[CCSD(T)//ωB97X-D3(BJ)] gas-phase dissociative ionization e⁻ + AlBr3(NCMe) → AlBr2(NCMe)⁺ + Br + 2 e⁻, NCMe: acetonitrile (remark: not checked against measurements): thermochemical threshold energy at 0 K = 10.19 eV
[PBE0-D3(BJ)//ωB97X-D3(BJ)] the gas-phase dissociative ionization e⁻ + PtBr2(CO) → PtBr2 + CO⁺ + 2 e⁻ (remark: not checked against measurements): thermochemical threshold energy at 0 K = 15.75 eV
[B2GP-PLYP-D3(BJ)//ωB97X-D3(BJ)] the gas-phase dissociative ionization e⁻ + BMe2(OSiMe3) → BMe2⁺ + OSiMe3 + 2 e⁻ (remark: not checked against measurements): thermochemical threshold energy at 0 K = 12.44 eV
[B2GP-PLYP-D3(BJ)//ωB97X-D3(BJ)] the gas-phase dissociative ionization e⁻ + AlEt2Cl → AlEtCl + C2H5⁺ + 2 e⁻ (remark: not checked against measurements): thermochemical threshold energy at 0 K = 11.28 eV
[r2SCAN-D4//ωB97X-D3(BJ)] dissociative electron attachment to gas-phase SiF2ClBr yielding Br⁻ and SiF2Cl (remark: not checked against measurements): thermochemical threshold energy at 0 K = 0.74 eV
[ωB97M-V//ωB97X-D3(BJ)] gas-phase dissociative electron attachment e⁻ + TiCl3(NHMe) → TiCl3 + NHMe⁻ (remark: not checked against measurements; unsure, as CCSD(T) disagrees): thermochemical threshold energy at 0 K = 2.67 eV
[r2SCAN-D4//ωB97X-D3(BJ)] gas-phase dissociative electron attachment e⁻ + Mo(iPrCp)2H → Mo(iPrCp)2⁻ + H (remark: not checked against measurements): thermochemical threshold energy at 0 K = 2.07 eV
[PBE0-D3(BJ)//ωB97X-D3(BJ)] gas-phase ion-pair formation e⁻ + HfCl(OMe)3 → HfCl(OMe)2⁺ + OCH3⁻ + e⁻ (remark: not checked against measurements): thermochemical threshold energy at 0 K = 10.09 eV
[ωB97M-V//ωB97X-D3(BJ)] electron-induced dipolar dissociation of gaseous C2H5Cl into H⁻ and CH3CHCl⁺, parent molecule: chloroethane (remark: not checked against measurements): thermochemical threshold energy at 0 K = 11.09 eV
[PBE0-D3(BJ)//ωB97X-D3(BJ)] gas-phase dissociative ionization e⁻ + Me2C=CH2 → CH3C(CH)CH3 + H⁺ + 2 e⁻, parent molecule: isobutene: thermochemical threshold energy at 0 K = 18.27 eV
[CCSD(T)//ωB97X-D3(BJ)] gas-phase electron-impact dissociative ionization GaH(NH2)2 + e⁻ → H⁺ + Ga(NH2)2 + 2e⁻ (remark: not checked against measurements): thermochemical threshold energy at 0 K = 17.19 eV
[PBE0-D3(BJ)//ωB97X-D3(BJ)] electron-impact cracking of RuI(CO)4 gas to Ru(CO)4⁺ + I + 2e⁻ (remark: not checked against measurements): thermochemical threshold energy at 0 K = 9.48 eV
[r2SCAN-D4//ωB97X-D3(BJ)] the gas-phase dissociative ionization e⁻ + AlH2(SMe) → AlH(SMe) + H⁺ + 2 e⁻ (remark: not checked against measurements): thermochemical threshold energy at 0 K = 16.99 eV
[r2SCAN-D4//ωB97X-D3(BJ)] gas-phase ion-pair formation e⁻ + Ru(NMe2) → Ru⁺ + NMe2⁻ + e⁻ (remark: not checked against measurements; an atom's spin-orbit lowering may be too small): thermochemical threshold energy at 0 K = 9.41 eV
[r2SCAN-D4//ωB97X-D3(BJ)] gas-phase DI process e⁻ + Fe(CO)3(N2) → 2e⁻ + Fe(CO)2(N2)⁺ + CO (remark: not checked against measurements): thermochemical threshold energy at 0 K = 9.15 eV
[r2SCAN-D4//ωB97X-D3(BJ)] fragmentation of a free MnCl molecule into Mn⁺ + Cl⁻ by inelastic electron scattering (remark: not checked against measurements): thermochemical threshold energy at 0 K = 7.48 eV
[CCSD(T)//ωB97X-D3(BJ)] dissociative electron attachment to gas-phase SiOBr2 yielding O⁻ and SiBr2 (remark: not checked against measurements): thermochemical threshold energy at 0 K = 4.06 eV
[B2GP-PLYP-D3(BJ)//ωB97X-D3(BJ)] electron-impact cracking of CHClI2 gas to CClI2⁺ + H + 2e⁻ (remark: this method's mean absolute error is over its lab check's limit): thermochemical threshold energy at 0 K = 11.33 eV
[r2SCAN-D4//ωB97X-D3(BJ)] the gas-phase dissociative electron attachment e⁻ + ZrF4(CO) → ZrF3(CO)⁻ + F (remark: not checked against measurements): thermochemical threshold energy at 0 K = 4.47 eV
[CCSD(T)//ωB97X-D3(BJ)] gas-phase SiH3⁺ formation via e⁻ + Co(SiH3)(CO) → Co(CO) + SiH3⁺ + 2e⁻ (remark: not checked against measurements): thermochemical threshold energy at 0 K = 10.75 eV
[r2SCAN-D4//ωB97X-D3(BJ)] electron-induced dipolar dissociation of gaseous C2HF3 into H⁻ and C2F3⁺, parent molecule: trifluoroethylene (remark: not checked against measurements; a ground state's spin is unsure): thermochemical threshold energy at 0 K = 13.82 eV
[r2SCAN-D4//ωB97X-D3(BJ)] electron-impact cracking of ReS2 gas to ReS⁺ + S + 2e⁻ (remark: not checked against measurements): thermochemical threshold energy at 0 K = 13.34 eV
[r2SCAN-D4//ωB97X-D3(BJ)] electron-induced dipolar dissociation of gaseous GeH3Br into Br⁻ and GeH3⁺ (remark: not checked against measurements): thermochemical threshold energy at 0 K = 8.31 eV
[PBE0-D3(BJ)//ωB97X-D3(BJ)] gas-phase dissociative ionization e⁻ + Ru(chd)(CO)3 → Ru(CO)3⁺ + chd + 2 e⁻, chd: 1,3-cyclohexadiene (remark: not checked against measurements): thermochemical threshold energy at 0 K = 10.24 eV
[PBE0-D3(BJ)//ωB97X-D3(BJ)] the gas-phase dissociative ionization e⁻ + Rh(OAc) → Rh + OAc⁺ (rearranged) + 2 e⁻ (remark: not checked against measurements; a ground state's spin is unsure; an atom's spin-orbit lowering may be too small): thermochemical threshold energy at 0 K = 11.26 eV
[ωB97M-V//ωB97X-D3(BJ)] gas-phase dissociative ionization e⁻ + Nb(OEt)5 → Nb(OEt)4⁺ + OEt + 2 e⁻ (remark: not checked against measurements; a structure keeps a stray imaginary mode): thermochemical threshold energy at 0 K = 8.61 eV
[PBE0-D3(BJ)//ωB97X-D3(BJ)] dissociative electron attachment to gas-phase ICl2 yielding Cl⁻ and ICl (remark: not checked against measurements): thermochemical threshold energy at 0 K = -2.42 eV
[ωB97M-V//ωB97X-D3(BJ)] the gas-phase dissociative ionization e⁻ + ZrCl2(NH2) → ZrCl(NH2) + Cl⁺ + 2 e⁻ (remark: not checked against measurements; a ground state's spin is unsure): thermochemical threshold energy at 0 K = 18.45 eV
[r2SCAN-D4//ωB97X-D3(BJ)] gas-phase dissociative electron attachment e⁻ + AlMe(nBu) → Al(nBu) + CH3⁻ (remark: not checked against measurements): thermochemical threshold energy at 0 K = 2.20 eV
[PBE0-D3(BJ)//ωB97X-D3(BJ)] dissociative ionization of gaseous SeI by electron impact to give Se + I⁺ + 2 e⁻ (remark: not checked against measurements): thermochemical threshold energy at 0 K = 12.49 eV
[r2SCAN-D4//ωB97X-D3(BJ)] the gas-phase dissociative electron attachment e⁻ + SbOCl2 → SbOCl⁻ + Cl (remark: not checked against measurements): thermochemical threshold energy at 0 K = -0.10 eV
[ωB97M-V//ωB97X-D3(BJ)] dissociative electron attachment to gas-phase CF2BrCF2Br yielding F⁻ and CF2BrCFBr, parent molecule: 1,2-dibromotetrafluoroethane (remark: not checked against measurements): thermochemical threshold energy at 0 K = 1.58 eV